Calculated properties

Crystal & Space group & Case & Functional & Remark & Result \\
\hline
amorphous indium gallium zinc oxide with an atomic ratio of In:Ga:Zn = 2:1:2 & - & In atom (bonded to 5 O; 3.86 Å from the defect) at interstitial H (charge +1; as a hydroxyl; nearest metals Ga at 2.3 Å, Ga at 2.3 Å, Zn at 2.7 Å, In at 2.8 Å and Zn at 3.0 Å) & r²SCAN & not checked against measurements; a learned potential made the glass; without the cell's charged background, about 0.2 eV higher per unit of positive charge; with the core hole its sign may differ & In 1s XPS binding energy shift (initial-state approximation) referenced to the mean of all In sites in the defect-free film 0.19 eV; change in the atom's initial-state In 1s binding energy on introducing the defect -0.08 eV \\
isolated Al⁰–Kr⁰ atom pair & - & lowest-lying state found, central collision (b = 0), energy in the centre-of-mass frame & scalar-relativistic r2SCAN & not checked against measurements & closest-approach distance at 1000 eV 0.4962 angstrom; closest-approach distance at 3000 eV 0.3238 angstrom \\
W & Im$\bar{3}$m, #229 & migration of the helium interstitial & RPBE on rescaled r2SCAN geometries & not checked against measurements & classical energy barrier to three-dimensional migration (no ZPE) 0.06 eV; 3D diffusion barrier with r2SCAN zero-point correction 0.05 eV \\
exchange reaction AlCl3(g) + SiH2I2(g) → AlCl2I(g) + SiH2ClI(g) & - & - & transition-state theory with Eckart tunneling on PW6B95-D3(BJ)//ωB97X-D3(BJ) & not checked against measurements & common logarithm of the high-pressure limiting rate coefficient in cm³ molecule⁻¹ s⁻¹ at 100 °C -18.8; common logarithm of the high-pressure limiting rate coefficient in cm³ molecule⁻¹ s⁻¹ at 200 °C -18.0; common logarithm of the high-pressure limiting rate coefficient in cm³ molecule⁻¹ s⁻¹ at 300 °C -17.4; common logarithm of the high-pressure limiting rate coefficient in cm³ molecule⁻¹ s⁻¹ at 400 °C -17.0 \\
glassy InGaZnO$_{4}$ & - & O atom (neighbours Zn at 2.04 Å (which has 4 O), In at 2.08 Å (5 O), Zn at 2.09 Å (4 O), In at 2.11 Å (5 O); 2.75 Å from the defect) at an O vacancy (charge 0; the missing O was bonded to 2 In and 1 Zn; nearest metals Zn at 1.7 Å, In at 1.8 Å, In at 2.2 Å, Zn at 2.7 Å and Zn at 3.1 Å) & HSE06 on r2SCAN geometries & such values missed their lab check; a learned potential made the glass & ¹⁷O NMR quadrupolar coupling parameter C_Q -2.37 MHz; asymmetry η$_{Q}$ of the quadrupole coupling tensor 0.57 \\
Ru & P6$_{3}$/mmc, #194 & substitutional Ir solute on the Ru site at the (0001) deformation fault (I2) & r²SCAN & not checked against measurements & ΔE$_{seg}$ (site adjacent to the fault plane, nearest position, negative = segregation favored) -0.113 eV \\
gaseous SiCl(SH)⁺ & - & doublet, cation of: chloro(sulfanyl)silicon & ωB97X-D3(BJ) & - & E$_{ZPE}$ 0.324 eV \\
Cu(111) (clean surface) & - & bis(ethylcyclopentadienyl)ruthenium adsorbed on a full inhibitor layer of iodoethane (bound by EtI → C2H5* + I*; 2.7 per nm²), 1.48 nm² slab cell, gas phase at 10 Pa & transition-state theory on r2SCAN+rVV10 & not checked against measurements; with estimated vibrations & log10 θ$_{eq}$ of the intact molecule at 250 °C, neglecting reactions -8.2 \\
deprotonation of [ZrCl$_{3}$(OH)(H$_{2}$O)$_{2}$] to [ZrCl$_{3}$(OH)$_{2}$(H$_{2}$O)]⁻ and H⁺ in aqueous solution & - & - & r2SCAN-D4/SMD//B3LYP-D4 with 12 explicit outer waters & the same calculation in ωB97M-V/SMD missed its lab check; the method's mean absolute error on like measurements is 2.6 log units & dissociation constant (pKa, 25 °C) 2.7 \\
a free-standing (001) film of 6 cation layers cut from polar orthorhombic (Pca21) ZrO2 & - & polar axis c, at -1.5% biaxial strain, with 1 × (OH⁻ added on the positive face and H⁺ added on the negative face) per 26 Å² cell & PBEsol on r2SCAN+rVV10 geometries & not checked against measurements; rough, as the bare film leaves this phase & reaction energy relative to the bare film per pair of charges added to the surfaces, with uptake of H$_{2}$O (negative if favorable) -1.049 eV \\
amorphous oxide of In and Zn in the atomic ratio 1:5 & - & O atom (bonded to 1 In and 3 Zn; 3.27 Å from the defect) at an O vacancy (charge 0; the missing O was bonded to 4 Zn; nearest metals Zn at 1.4 Å, Zn at 1.7 Å, Zn at 2.1 Å, Zn at 2.5 Å and Zn at 3.6 Å) & LAK on r2SCAN geometries & such values missed their lab check; a learned potential made the glass & ¹⁷O NMR quadrupolar coupling parameter C_Q -1.89 MHz \\
(01$\bar{1}$2) surface of α-AlF$_{3}$ at its hexacoordinate site & - & ligand transfer F* + AlCl(CH3)2 → Cl* + AlF(CH3)2, which hands Cl to a top Al atom (originally bonded to 6 F), surface unit cell of 1.92 nm² & rev-vdW-DF2//r2SCAN+rVV10 & not checked against measurements & reactant adsorption energy before reaction (negative means binding) -2.04 eV; E$_{rxn}$, isolated reactants to isolated products 0.10 eV; energy of reaction from the isolated reactants to the adsorbed products, without desorption -2.37 eV; reaction energy of the product desorption step 2.47 eV \\
a-SiO$_{2}$ with OH:Si = 1:6 (Si$_{36}$O$_{75}$H$_{6}$ cell) & - & reaction Si-OH + H2O → Si-OH + H2O of one molecule with one Si-OH bond, one representative site: d(Si–O) = 1.6 Å, ∠Si–O–H = 126°, attacked Si neighbors 4 O, leaving O neighbors 1 H + 1 Si & rev-vdW-DF2 on r2SCAN+rVV10 geometries & the same calculation in r2SCAN+rVV10 missed its lab check on reaction energies; the glass is a bond-switching model; an exchange, so it measures only a rearrangement of the glass & reaction energy (relative to the gas-phase molecule and pristine glass, by-product in the gas phase, negative if exothermic) 0.00 eV \\
hafnon (HfSiO$_{4}$) & - & Ge$_{\mathrm{Hf}}$, charge -1, spin 1/2, about C2v symmetry, nucleus: O with 1 Si at 1.62 Å, 1 Ge at 2.10 Å and 1 Hf at 2.12 Å, 2.1 Å from the atom with the most spin, mean of 2 alike & DD-PBE0 on HSE06 geometries & this charge is never the stable one & isotropic part of the ¹⁷O hyperfine tensor -14.7 MHz; ¹⁷O anisotropic hfi parameter (A∥ − a)/2 -6.68 MHz; nuclear quadrupole coupling constant of ¹⁷O 3.46 MHz; spin-up minus spin-down electron count in the atom's Voronoi cell 0.038 electrons \\
amorphous indium gallium zinc oxide with an atomic ratio of In:Ga:Zn = 5:1:6 & - & O atom (bonded to 1 Ga and 2 Zn; 3.49 Å from the defect) at interstitial H (charge +1; as a hydroxyl; nearest metals Zn at 2.6 Å, In at 2.7 Å, In at 2.7 Å, In at 2.9 Å and Zn at 2.9 Å) & r²SCAN & such values missed their lab check; a learned potential made the glass; the sign means little, as η is near 1 & ¹⁷O NMR quadrupolar coupling parameter C_Q -5.10 MHz; asymmetry η$_{Q}$ of the quadrupole coupling tensor 1 \\
borophosphosilicate glass with three B and two P to 14 Si (modelled as Si28B6P4O75) & - & one Cl2 molecule, at one cell's lowest site, centred 2.91 Å from the nearest atom of the undisturbed glass, closest contact Cl to O 2.66 Å & rev-vdW-DF2 on r2SCAN+rVV10 geometries & not checked against measurements; the glass is a bond-switching model & gas insertion energy E$_{ins}$ (w.r.t. the free gas, negative for binding) -0.39 eV \\
wurtzite GaN with Sr on 8.33% of the cation sites and Ge on 8.33% of the cation sites & - & stress-free, one quasi-random Ga40Sr4Ge4N48 cell & r2SCAN+rVV10 & - & CN_eff(Ga) 3.9; mean bond length of gallium atoms 1.950 angstrom; CN_eff(Sr) 4.0; mean bond length of strontium atoms 2.367 angstrom; CN_eff(Ge) 3.9; mean bond length of germanium atoms 1.897 angstrom \\
ZrHfO$_{4}$ & Pc, #7 & V$_{\mathrm{O}}$-V$_{\mathrm{O}}$ pair, polar orthorhombic phase, Hf and Zr in alternate (001) planes, charge -1, spin 1/2, on the O site with 2 Hf and 2 Zr at a mean 2.19 Å and the O site with 2 Hf and 2 Zr at a mean 2.19 Å, about C1 symmetry, nucleus: O with 2 Hf at 2.04 to 2.13 Å and 1 Zr at 2.16 Å, 3.22 Å from the atom with the most spin & r2SCAN on HSE06 geometries & this charge is never the stable one; in a test radical the isotropic part was over 25% off the all-electron value & isotropic part of the ¹⁷O hyperfine tensor -8.79 MHz; ¹⁷O anisotropic hfi parameter (A∥ − a)/2 -1.97 MHz \\
clean C54-TiSi$_{2}$(001) & - & reaction MoO2Cl2 → MoO2Cl* + Cl* at a full inhibitor layer of ethanol (bound by EtOH → C2H5O* + H*; 5.1 per nm²), less one molecule per cell,, 1.57 nm² slab cell, gas phase at 10 Pa & transition-state theory on optB88-vdW//r2SCAN+rVV10 & not checked against measurements; an unconfirmed saddle; other bonds change too; the inhibitors move aside, over an unknown barrier; the product can fall back, so it assumes a further step that takes 1 s; the slab has a lower form; with estimated vibrations & log10 of the net rate per site in s⁻¹ at 250 °C, ignoring competing reactions 4.0; log10 of the net rate per site in s⁻¹ at 400 °C, ignoring competing reactions 2.2; log10 of the net rate per site in s⁻¹ at 550 °C, ignoring competing reactions -0.7 \\
monoclinic HfO$_{2}$ & P2$_{1}$/c, #14 & Mg$_{\mathrm{Hf}}$, global-minimum configuration found for each charge state & HSE & not checked against measurements & formation energy change ΔE$_{form}$ at the VBM for defect charge -2 and a -1.5% hydrostatic change in cell volume 49 meV; formation energy change ΔE$_{form}$ at the VBM for defect charge -2 and a +1.5% hydrostatic change in cell volume -23 meV; change in defect formation energy at -2% biaxial strain in the (001) plane for charge state -2, with the Fermi level at the VBM 162 meV; change in defect formation energy at +2% biaxial strain in the (001) plane for charge state -2, with the Fermi level at the VBM -124 meV; ΔE^f (q = -2, E$_{F}$ = E$_{v}$, σ ∥ [100], ε = -1%) 85 meV; ΔE^f (q = -2, E$_{F}$ = E$_{v}$, σ ∥ [100], ε = +1%) -84 meV \\
SiO2 on Si3N4 (model 2) & - & O atom (bonded to 2 Si at 1.69 to 1.70 Å with an angle of 115°; 2.3 Å from the defect's centre; 2.1 Å into the amorphous Si3N4 from the interface) at a Si dangling bond (backed by three N) (charge 0; spin moment 1 μB; 2.3 Å into the amorphous Si3N4 from the interface) in a stack & PBEsol ΔSCF on HSE06 geometries & atoms' shifts narrowly missed their lab check; one small model of the interface & O 1s chemical shift due to initial-state effects, relative to the same atom in the defect-free system 0.13 eV; final-state (screening) contribution to the O 1s binding energy shift relative to the same atom in the defect-free structure -0.13 eV \\
gaseous Mo(PMe3) & - & name: (trimethylphosphine)molybdenum & ωB97M-V//ωB97X-D3(BJ) & a ground state's spin is unsure & weight of Mo-centered 5s orbitals in the vertical-ionization hole orbital 59 %; weight of Mo-centered 4d orbitals in the vertical-ionization hole orbital 13 %; weight of P-centered 3p orbitals in the vertical-ionization hole orbital 9 %; weight of P-centered 3s orbitals in the vertical-ionization hole orbital 6 %; residual weight of the vertically ionized orbital after projecting out the occupied free-atom shells 10 %; √⟨r²⟩ of the orbital emptied upon vertical ionization 2.2 angstrom \\
the reaction Al(N(CH3)2)Cl* → AlCl* + N(CH3)2* on Al/Ir-terminated IrAl(110) & - & - & harmonic transition-state theory on rev-vdW-DF2 & this method missed its lab check on barriers & log10 of the rate constant of the forward reaction in s⁻¹ at 200 °C 4.0; log10 of the rate constant of the forward reaction in s⁻¹ at 300 °C 5.5; log10 of the rate constant of the forward reaction in s⁻¹ at 400 °C 6.5; lg(k$_{rev}$/s⁻¹) at 300 °C, site-normalised, unit coverages 9.8 \\
SiH(CH3)3 adsorbed on Mo(110) & - & - & optB88-vdW//rev-vdW-DF2 & the same calculation in rev-vdW-DF2 missed its lab check on binding energies; some starts fell apart, so it may be short-lived & free energy of adsorption with harmonic vibrational contributions at 200 °C and 10 Pa 0.64 eV; free energy of adsorption with harmonic vibrational contributions at 300 °C and 10 Pa 0.87 eV; free energy of adsorption with harmonic vibrational contributions at 400 °C and 10 Pa 1.10 eV \\